We ran GGA-PBEsol on wurtzite Al0.67Sc0.33N with Ca on 8.33% of the cation sites and Ti on 8.33% of the cation sites (stress-free, one quasi-random Al24Sc16Ti4Ca4N48 cell, single domain) (remark: not checked against measurements) and found that its e31 piezoelectric coefficient is -0.72 C m⁻², its e15 piezoelectric coefficient is -0.19 C m⁻² and its e31,f piezoelectric coefficient of a substrate-clamped film is -4.03 C m⁻².
We ran rev-vdW-DF2 on the band of the O-H stretch of OH bonded to Si (one mode per cell) at the reacting site before the step Zn-O-H* + HfCl4 → Zn-O-HfCl3* + HCl (earlier: ZnMe2 binds at O-H and loses Me as CH4, then H2O replaces the grafted group's Me with OH, releasing CH4) on hydroxylated α-cristobalite SiO<sub>2</sub>(101) (single silanols, 4.9 OH/nm²) (1.6 nm² surface cell) (remark: such values missed their lab check in r2SCAN+rVV10) and found that its harmonic vibrational wavenumber ν̃ is 3646 cm⁻¹.
When the gas-phase dissociative ionization e⁻ + GaH<sub>2</sub>(hmds) → GaH<sub>2</sub>⁺ + hmds + 2 e⁻ (hmds: bis(trimethylsilyl)amido) is calculated with B2GP-PLYP-D3(BJ)//ωB97X-D3(BJ) (remark: not checked against measurements), the thermochemical reaction threshold ΔE(0 K) is 11.23 eV.
We ran RPBE on rescaled r2SCAN geometries on cleavage fracture on (11-20) planes in TaN (tantalum nitride) (space group P-62m, hexagonal) (ε phase, cleaved between planes 1.58 Å apart, N-terminated on one face and Ta-terminated on the other) (remark: not checked against measurements; may be of another magnetic state; may depend on the slab's thickness; the clean faces are a reconstruction, which may need heat to form) and found that its relaxed work of separation W<sub>sep</sub> in the 1×1 surface cell (both surfaces combined) is 3.89 J/m².
When a neutral Ga atom on Al's site in adsorbate-free AlAs(110) (1.36 nm² supercell) is calculated with ωB97M-V//r2SCAN+rVV10 (remark: r2SCAN+rVV10 missed its lab check), the surface segregation energy from the 6th atomic layer, negative if favorable is -0.22 eV, the E<sub>seg</sub>(6→2), negative = favourable is 0.03 eV, the segregation energy from the 6th to the 3rd atomic layer, negative if favorable is -0.01 eV and the layer-6-to-layer-4 segregation energy, negative values favour segregation is 0.00 eV.
We ran PBE0-D3(BJ)//ωB97X-D3(BJ) on the reactant complex of the gas-phase abstraction Si(CH3)3(N(CH3)2) + Br → Si(CH3)3(N(CH2)(CH3)) + HBr (calculated as a doublet) (remark: not checked against measurements) and found that its H(298 K) − ΣH(free reactants, 298 K) is -79.6 kJ/mol.
We ran ωB97M-V//ωB97X-D3(BJ) on the gas-phase dissociation SbH2(SMe)⁺ → SbH2 + SMe⁺ (rearranged) (remark: not checked against measurements) and found that its energy change on dissociation at 0 K is 1.66 eV.
When the 4-cation-layer rutile (P42/mnm) GeO<sub>2</sub>(110) slab in vacuum (1 × (one O → 2 F) per face, 2×1 cell, 36 Å²) is calculated with r2SCAN+rVV10 (remark: not checked against measurements), the mean cation–fluorine bond length for 1-fold coordinated surface fluorine is 1.73 Å, the avg. Bader charge of surface F (1-fold cation-coordinated) is -0.71 e, the average bond length of 2-fold coordinated surface F is 1.93 Å, the mean QTAIM charge of surface F with 2 nearest-neighbour cations is -0.72 e, the average bond length of 2-fold coordinated surface O is 1.79 Å and the mean QTAIM charge of surface O with 2 nearest-neighbour cations is -1.18 e.
We ran PBEsol on HSE06 geometries on a Ca dopant on an Al site next to a Ge dopant on an Al site in α-alumina (space group R-3c, rhombohedral) (charge +1, spin 1/2, about C1 symmetry, nucleus: Ge with 6 O at 1.88 to 1.92 Å, part of the defect, 5.3 Å from the atom with the most spin) (remark: the isotropic part lacks core polarization) and found that its isotropic ⁷³Ge hyperfine constant is 0.33 MHz and its ⁷³Ge axial hyperfine parameter b (defined by A∥ = a + 2b) is -0.02 MHz.
When the reaction Zn-O + HCl → Zn-Cl + H-O of one molecule with one Zn-O bond in glassy Zn<sub>2</sub>SiO<sub>4</sub> (site: one bond selected for low TS energy, length: 3.36 Å, attacked Zn neighbours: 3 O, leaving O neighbours: 1 Si + 2 Zn, angles to the bond at O: 64°, 113°, 139°) is calculated with PBE0-D3(BJ) on r2SCAN+rVV10 geometries (remark: a learned potential made the glass; the molecule falls apart with no barrier; the attacked bond doesn't fully break), the calculated cell bandgap at the Γ point after the reaction is 4.79 eV.
We ran ωB97M-V//ωB97X-D3(BJ) on gaseous AsMe(OiPr) (name: isopropoxo(methyl)arsenic) (remark: not checked against measurements) and found that its adiabatic electron affinity E<sub>ea</sub> is 0.76 eV.
When the reaction SiHCl3* → SiHCl2* + Cl* on Si-terminated MnP-type RhSi(011) (axes b < a < c) precovered with 3.8 CH2CHCH2 per nm² (1.58 nm² cell) is calculated with harmonic transition-state theory on r2SCAN+rVV10//rev-vdW-DF2 (remark: the same calculation in rev-vdW-DF2 missed its lab check on clean surfaces' barriers; the layer has a lower arrangement that the search missed; the layer rearranges into a higher form than its reference, and a lower one may exist; any barrier to entering the layer is left out; the saddle is mainly another motion than the bond's breaking; may be too fast, as any rise to the separated fragments isn't counted; further bonds break past the saddle), the common logarithm of the reaction probability per surface collision from the gas phase at 300 °C, layer blocking not included is -4.9.
We ran DD-r2SCAN on a N dopant on an O site next to a Sr dopant on a Hf site in HfO<sub>2</sub> (hafnium oxide) (space group Pca2<sub>1</sub>, orthorhombic) (minimum-energy configuration at every charge state) (remark: the supercell may bias an open shell's anisotropy; not checked against measurements) and found that its biaxial strain coefficient of the formation energy, (001) plane, tensile strain positive, charge state q = 0 is -245 meV/% and its strain coefficient of the formation energy for uniaxial stress along [100], tension positive, charge state q = 0 is -98 meV/%.
When intact adsorbed SiH2(NHtBu)2 on a-InGaZnO<sub>4</sub> (6.9 OH/nm²) (adsorption density 0.43 nm⁻²) is calculated with r2SCAN on r2SCAN+rVV10 geometries (remark: one small patch, and a learned potential made the glass; the surface is metastable, as it has a lower form; a bond of the surface opens), the vacuum-level shift upon adsorption (vs. the adsorbate-free surface) is -0.08 eV.
When interstitial P diffusion in Co (cobalt) (space group Fm-3m, cubic) (FM, rate-limiting transition state for three-dimensional diffusion, P with 6 Co nearest neighbours, host Co displaced from ideal sites) is calculated with RPBE, the energy ħω of the lower of the two P modes transverse to the diffusion path (frozen lattice) is 34 meV and the higher vibrational energy ħω of P perpendicular to the migration path (host atoms fixed) is 69 meV.
We ran HISS on oxygen vacancy (V_O) in amorphous indium aluminum oxide with In:Al = 2:1 (remark: a learned potential made the glass; not checked against measurements; leaves out sites that trap nothing; some of its traps are shallow in r2SCAN, and may ionise in a larger cell) and found that its site-to-site standard deviation of the +2/0 thermodynamic transition level is 0.45 eV, its σ of ε(+2/0) over sites, after any downhill hop at each charge is 0.24 eV and its σ of the (+2/0) transition level over sites, same site for both charge states is 0.31 eV.
When 4H-SiC(000-1) with each top C singly capped by H, 6.1 H per nm² of which are replaced by Br (0.98 nm² supercell) is calculated with rev-vdW-DF2//r2SCAN+rVV10 (remark: on the hexagonally stacked one of this polytype's two terraces; r2SCAN+rVV10 missed its lab check on level shifts), the change in vacuum level on surface modification, aligned to the potential in the slab interior is 1.53 eV.
We ran r²SCAN on a Ge dopant on an Y site next to a N dopant on an O site in bixbyite yttrium oxide (q = 0, 6-fold coordinated Y site, host Y–O bond lengths 2.25–2.33 Å) (remark: such values missed their lab check) and found that its initial-state ΔBE(O 1s) vs. defect-free crystal (single atom at r = 2.3 Å from defect center) is 0.74 eV, its initial-state ΔBE(O 1s) vs. defect-free crystal (single atom at r = 2.4 Å from defect center) is 0.77 eV, its initial-state ΔBE(O 1s) vs. defect-free crystal (single atom at r = 2.5 Å from defect center) is 0.75 eV, its O 1s core-electron binding energy shift ΔCEBE referenced to defect-free bulk (initial-state model, mean of 2 atoms at a distance of 2.8 Å from the defect centre) is -0.53 eV, its O 1s core-electron binding energy shift ΔCEBE referenced to defect-free bulk (initial-state model, mean of 2 atoms at a distance of 3.6 Å from the defect centre) is -0.03 eV and its initial-state ΔBE(O 1s) vs. defect-free crystal (single atom at r = 3.7 Å from defect center) is -0.04 eV.
We ran r2SCAN+rVV10 on the reaction O-Zr(NEtMe)3* + OH → O-Zr(NEtMe)2(OH)* + NEtMe (ligand's substitution by a radical; following O-H* + Zr(NEtMe)4 → O-Zr(NEtMe)3* + HNEtMe; the grafted Zr is bonded to two O of the surface) on hydroxylated monoclinic ZrO<sub>2</sub>(-111) with 4.5 bridging OH/nm² (1.33 nm² supercell) and found that its ZPE(separated products) − ZPE(separated reactants) is 0.00 eV.
We ran GGA-PBEsol on an anatase TiO<sub>2</sub> supercell of 16 formula units with 1 In and 1 Ta substituting for Ti (most stable configuration found, fully relaxed, Pm symmetry, ideal anatase axes, a ≤ b) (remark: not checked against measurements; functionals disagree on whether it's polar; includes local shifts around the defects) and found that its average a-axis polar displacement of titanium atoms is 0.007 Å, its average b-axis polar displacement of titanium atoms is 0.000 Å and its site-averaged Ti polar displacement δ<sub>c</sub> is 0.000 Å.
We ran r²SCAN on a Mn dopant on a Ti site in TiSi (titanium monosilicide) (space group Pnma, orthorhombic) and found that its QTAIM atomic charge q(Mn) is 0.56 e, its atomic magnetic moment of manganese is 3.21 μB, its relaxation volume is -1.5 Å^3, its nearest Mn–Si separation is 2.53 Å and its nearest Mn–Ti separation is 3.18 Å.
When the reaction cyclo[CH2CH2CH2CH2CH2CH2]* → cyclo[CH2CH2CH2CH2CH2CH]* + H* on Rh(100) is calculated with harmonic transition-state theory on RPBE//rev-vdW-DF2, the log10(k<sub>rev</sub>/s⁻¹) at 300 °C, per site at unit coverages is 9.5 and the log10 of the reaction probability per incident gas molecule at 300 °C is -10.9.
We ran HSE06 on r2SCAN geometries on an In atom (bonded to 6 O; to 5 O without the defect; 2.98 Å from the defect) at interstitial H (charge -1; as a hydroxyl; nearest metals Zn at 2.3 Å, Zn at 2.4 Å, Ga at 2.6 Å, Zn at 2.6 Å and In at 3.0 Å) in non-crystalline In–Ga–Zn oxide with [In]:[Ga]:[Zn] = 1:3:6 (remark: such values missed their lab check, which had only other elements; a learned potential made the glass; metals trap two of the electrons, and in HSE06 such forms are almost never as stable as charge +1; includes a lasting rearrangement of the glass; the sign means little, as η is near 1) and found that its ¹¹⁵In nuclear quadrupole coupling constant (C_Q) is 272 MHz.
We ran PBE0-D3(BJ) on r2SCAN+rVV10 geometries on the reaction S-S + HCl → S-Cl + H-S of one molecule with one S-S bond in glassy GeS<sub>2</sub> (typical homopolar bond of 2.06 Å, target S with 1 S and 1 Ge neighbours, departing S with 1 S and 1 Ge neighbours, making 95° with the bond) (remark: the same calculation in r2SCAN+rVV10 missed its lab check on reaction energies; a learned potential made the glass) and found that its energy of the product minus that of the free molecule plus the empty glass is 0.39 eV.
When an α-In2Se3-type monolayer of AlGaSe2Te (Se-Al-Te-Ga-Se from the bottom) (the polar form is the one with its fourfold metal below, in the reversed form with its fourfold metal above, on the polar form's lattice) is calculated with HSE06 on r2SCAN+rVV10 geometries (remark: not checked against measurements; the polar form is unstable), the calculated energy gap is 0.72 eV.
When the band of the C-H stretch of CH3 bonded to N (one mode per cell) at the reacting site before the step N-Hf(NH2)(NEtMe)2* + NH3 → N-Hf(NH2)2(NEtMe)* + HNEtMe (earlier: Hf(NEtMe)4 binds at N-H and loses NEtMe as HNEtMe, then NH3 replaces the grafted group's NEtMe with NH2, releasing HNEtMe) on β-Si<sub>3</sub>N<sub>4</sub>(0001) surface terminated with 6.0 NH<sub>2</sub> and 6.0 NH per nm² (1.5 nm² surface cell) is calculated with r2SCAN+rVV10 (remark: such values missed their lab check in r2SCAN+rVV10), the harmonic vibrational wavenumber ν̃ is 3075 cm⁻¹, the Morse-corrected vibrational frequency is 2947 cm⁻¹ and the harmonic wavenumber ν̃ of the deuterated analogue (D instead of H) is 2272 cm⁻¹.
When the reaction O-GaCl2* + H2O → O-GaCl(OH)* + HCl (co-reactant's ligand exchange; following O-H* + GaCl3 → O-GaCl2* + HCl; the grafted Ga is bonded to one O and one OH of the surface) on hydroxylated rutile-SnO<sub>2</sub>(110) carrying 4.7 terminal OH nm⁻² and 4.7 bridging OH nm⁻² (1.29 nm² supercell) is calculated with transition-state theory on r2SCAN+rVV10 (remark: this method missed its lab check on barriers; sensitive to the slab's thickness; the products lie above the transition state), the common logarithm of the barrier-crossing frequency per free site, in s⁻¹, from the gas at 1 Torr and 100 °C is 1.1, the common logarithm of the barrier-crossing frequency per free site, in s⁻¹, from the gas at 1 Torr and 200 °C is 1.4, the common logarithm of the barrier-crossing frequency per free site, in s⁻¹, from the gas at 1 Torr and 300 °C is 1.5, the common logarithm of the barrier-crossing frequency per free site, in s⁻¹, from the gas at 1 Torr and 400 °C is 1.6, the log₁₀ of the first-order rate constant for reaction from the adsorbed state, in s⁻¹, at 100 °C is 1.8 and the log₁₀ of the first-order rate constant for reaction from the adsorbed state, in s⁻¹, at 200 °C is 4.1.
We ran LAK on r2SCAN geometries on MgZnO<sub>2</sub> (space group 26, Pmc2₁) with an Sb concentration of 6.6×10²⁰ cm⁻³ on Mg sites (3.12% of them) (non-SOC calculation, ordered alloy host at its undoped r2SCAN lattice constants, periodic neutral impurity array) (remark: not checked against measurements; one dopant per cell can't show mixed charge states) and found that its free electrons per dopant is 1.
We ran r2SCAN+rVV10 on Pca2₁ HfO<sub>2</sub> with 6.25% Mg on cation sites, compensated by vacancies on 3.12% of O sites ((111)-oriented film at 0% epitaxial strain, biaxial, one Hf<sub>30</sub>Mg<sub>2</sub>O<sub>62</sub> special quasirandom structure, uniform switching through the Pbcm phase, oxygen ions passing through the cation planes) and found that its V‡ per cation site is 32.72 Å^3 and its calculated energy gap (at the transition state) is 3.94 eV.
We ran HSE06 on r2SCAN+rVV10 geometries on Ca-doped layered hexagonal Zn<sub>0.67</sub>Mg<sub>0.33</sub>O (8.33% of cation sites, layers held flat) (fully relaxed, single Zn<sub>28</sub>Mg<sub>16</sub>Ca<sub>4</sub>O<sub>48</sub> SQS) (remark: not checked against measurements) and found that its VBM relative to wurtzite, aligned at the anions is 0.34 eV and its shift of the conduction band minimum from its wurtzite-phase value, referenced to the anions is 0.12 eV.
We ran r2SCAN on HSE06 geometries on a Co dopant on a Si site in Si<sub>2</sub>N<sub>2</sub>O (disilicon dinitride oxide) (space group Cmc2<sub>1</sub>, orthorhombic) (charge 0, spin 5/2, about C1 symmetry, nucleus: N with 2 Si at 1.71 to 1.72 Å and 1 Co at 1.84 Å, 1.84 Å from the atom with the most spin) (remark: in a test radical the isotropic part was over 25% off the all-electron value) and found that its isotropic part of the nitrogen-14 hyperfine tensor is 11.3 MHz and its ¹⁴N anisotropic hyperfine constant b (A∥ = a + 2b) is -2.08 MHz.
We ran DD-PBE0 on HSE06 geometries on a N dopant on an O site next to a Ti dopant on a Hf site in ordered Hf<sub>0.5</sub>Zr<sub>0.5</sub>O<sub>2</sub> (space group Pc, monoclinic) (polar orthorhombic phase, Hf and Zr in alternate (001) planes, charge 0, spin 1/2, on the O site with 2 Hf and 1 Zr at a mean 2.11 Å, about C1 symmetry, nucleus: Ti with 1 N at 1.94 Å and 6 O at 2.02 to 2.32 Å, part of the defect, 1.94 Å from the atom with the most spin) (remark: transition-metal guests' couplings missed their lab check; this charge is never the stable one) and found that its isotropic part of the ⁴⁷Ti hyperfine tensor is 4.38 MHz and its dipolar hyperfine constant T for ⁴⁷Ti (A∥ = a<sub>iso</sub> + 2T) is -0.38 MHz.